We ran SevenNet-0 (machine-learned potential) on barium titanium arsenide (BaTiAs2) (space group P6_3/mmc) (+1.2% biaxial strain in the (0001) plane) (remark: without LO-TO splitting) and found that its highest zone-center phonon is 219 cm⁻¹.
We ran GGA-PBEsol on the Zr-Ru-Fe-Pb compound ZrRuFePb (space group F-43m) and found that its bulk modulus is 187 GPa.
When In4AlGaP2As4 (space group Cm) is calculated with HSE06 (remark: doubtful: it includes the strain energy of another functional's geometry), the energy of mixing from In2AlPAs2 and In2GaPAs2 in the P3m1 structure is 0.446 meV/atom.
When Mg7S2Se3Te2 (space group R3m) (+2% biaxial strain in the (0001) plane) is calculated with GGA-PBEsol, the lowest optical phonon at the zone centre (negative if imaginary) is 23.86 cm⁻¹, the mean electronic relative permittivity is 4.944 and the long-wavelength refractive index (mean over directions) is 2.224.